Formula; Symmetry; Case; Theory; Remark; Result
cubic NaNbRhIn; F4̄3m; -; DFT (PBEsol); -; "shear modulus (Hill average) 55.73 GPa; Young's modulus (Hill average) 146.7 GPa; elastic constant C11 184.0 GPa; elastic constant C12 107.4 GPa; elastic constant C44 71.71 GPa; Poisson's ratio (Hill average) 0.316"
cubic GeC₂N₄; Pn3̄m; -; TPSS; -; volume 23.8 Å³/atom
monoclinic CsHgFCl₂; P2₁/m; -; SevenNet-l3i5 (machine-learned potential); -; bulk modulus 9 GPa
monoclinic HfZrCoSi₂; C2/m; (010)-oriented surface, film 7.7 angstroms in thickness; DFT (r2SCAN); -; density of states within about 0.2 eV of the Fermi level 0.836 states/eV per atom
orthorhombic Cu₇Zn₂Ga₂; Imm2; -; DFT (PBEsol); without LO-TO splitting; top optical phonon 252 cm-1
orthorhombic Ca₂Pb; Pnma; neutral point defect V_Ca (4-fold site), 24-site supercell, μ_Pb at the Pb-rich limit; DFT (LDA); doubtful: it includes the strain energy of another functional's geometry; defect formation energy 0.99 eV
orthorhombic Pd₄Au; Immm; -; DFT (PBEsol); -; "density of states within about 0.2 eV of the Fermi level 1.809 states/eV per atom; shear modulus (Hill average) 47.37 GPa; Young's modulus (Hill average) 131.6 GPa; Poisson's ratio (Hill average) 0.389; longitudinal speed of sound in a polycrystal 4.357 km/s; transverse speed of sound in a polycrystal 1.855 km/s"
orthorhombic Ga₃NPSb; Imm2; (100)-oriented surface, film 5.5 angstroms in thickness; DFT (LDA); -; calculated band gap 0.00 eV
monoclinic YSc₃In₂N₆; C2; neutral point defect V_Sc (site 3 of 3), 36-atom cell, chemical potentials of the pure elements; r2SCAN+rVV10; doubtful: it includes the strain energy of another functional's geometry; defect formation energy 10.01 eV
orthorhombic Mo₅RuAgAl; Pmm2; point defect Cd_Al, 1 out of 4; hybrid DFT (HSE06); -; density of states within about 0.4 eV of the Fermi level 0.452 states/eV per atom
Co₂PtNi₃Al₆; -; (100)-oriented film, t_film ≈ 12 Å, surface ∥ parent {102}_tet; PBEsol+DMFT; -; calculated band gap 0.00 eV
triclinic Ir₄P₅N₃; P1; -; DFT (PBEsol); -; calculated band gap 0.26 eV
triclinic La₂CoNiO₅; P1̄; -; hybrid DFT (HSE06); -; volume 12.9 Å³/atom
bcc Fe; Im3̄m; point defect Pd_Fe, with 3.12% palladium; OFR2; -; "density of states within about 0.4 eV of the Fermi level 1.057 states/eV per atom; spin polarisation near the Fermi level -3.44 %; net spin moment of the cell 75.8 μB; largest spin moment on one atom 2.558 μB"
monoclinic Co₄PtNiAl₂; C2/m; point defect Zn_Al, 1 out of 8; hybrid DFT (HSE06); doubtful: it includes the strain energy of another functional's geometry; substitution energy 0.42 eV
tetragonal BaMgGaSn₂; I4̄m2; (100)-oriented surface, film 9.4 angstroms in thickness; DFT (r2SCAN); -; surface energy 0.59 J/m2
orthorhombic YTeO; Cmce; -; r2SCAN+rVV10; -; density of states within about 0.4 eV of the Fermi level 0.187 states/eV per atom
Zr3VMo2Ge4; Amm2; -; DFT (PBEsol); -; "longitudinal speed of sound in a polycrystal 6.092 km/s; transverse speed of sound in a polycrystal 3.461 km/s; elastic Debye temperature 448.5 K"
tetragonal Ni₄Cu₃Zn; I4/mmm; point defect Ga_Zn, 1 out of 4; BEEF-vdW; -; density of states within about 0.4 eV of the Fermi level 1.055 states/eV per atom
rhombohedral CaS₂O₆; R3; -; rVV10; doubtful; hole mass (harmonic mean over directions) 1.986 m_e
orthorhombic ordered Ta₀.₇₅Nb₀.₂₅Co₃; Cmmm; -; DFT (PBEsol); -; density of states within about 0.4 eV of the Fermi level 1.078 states/eV per atom
orthorhombic CoTeO₃; Pnma; -; r2SCAN+rVV10; not the ground state; largest spin moment on one atom 2.631 μB
monoclinic ZrSnSe₄; P2/m; atomically thin sheet, thickness 1 layer; vdW-DF-cx; -; density of states within about 0.2 eV of the Fermi level 0.208 states/eV per atom
monoclinic SnPtSSe₃; Cm; atomically thin sheet, 2 ML; r2SCAN+D3(BJ); -; cleavage energy 0.36 J/m2
hexagonal Sc₃Ni₂In₄; P6̄; point defect Ga_In (11-fold site), 1 out of 12; PET-OMat-S (machine-learned potential); -; substitution energy -0.38 eV
orthorhombic MgVO₃; Cmcm; point defect Bi_V, 1 out of 8; hybrid DFT (HSE06); doubtful; calculated widest gap near the Fermi level 2.752 eV
trigonal Ru₃Ir₂Ni; P3m1; (112̄0)-oriented surface, film 6.7 angstroms in thickness; DFT (PBEsol); -; surface energy 3.48 J/m2
monoclinic PdTeI₂; P2₁/m; atomically thin sheet, 2 ML; HSE06+D3(BJ); -; calculated band gap 0.36 eV
ScAuIn; P63/mmc; (11-20) surface, 9.5 Å film; DFT (PBEsol); -; surface energy 1.24 J/m2
tetragonal Ni₂AgCuIn₈; P422; point defect Au_Ni (site 2 of 2), 1 out of 4; hybrid DFT (HSE06); doubtful: it includes the strain energy of another functional's geometry; substitution energy -0.01 eV
LiAgHgSnS3Te; P1; -; DFT (r2SCAN); -; mean electron mass 0.16 m_e
cubic CrAsSe; P2₁3; neutral point defect V_Cr, periodic cell with 24 atoms; PBEsol+DMFT; -; "largest lasting moment of a d shell in the paramagnet 3.398 μB; largest instantaneous moment of a d shell 3.602 μB"